First-principles data

Task: estimate the LDA result for a Cd dopant on a Mn site (Cd_Mn) in hexagonal Mn3Fe2Si3 in P6_3/mcm (site fraction 1/12).
Answer: density of states within about 0.4 eV of the Fermi level 1.098 states/eV per atom, spin polarisation near the Fermi level -6.86 %, net spin moment of the cell 12.41 μB and largest spin moment on one atom 2.293 μB

Task: estimate the r2SCAN result for the (11-20) surface of Y3C2 in R-3m (5.4 Å film).
Answer: density of states within about 0.2 eV of the Fermi level 0.311 states/eV per atom

Q: What does HSE06 give for the (100) surface of paratellurite (TeO2) (9.7 Å thin film)?
A: The electron affinity is 2.37 eV.

Q: What does HSE06 give for the trigonal KScSe2 (10-10) surface in P-3m1 (13.6 Å thin film)?
A: The surface energy is 0.40 J/m².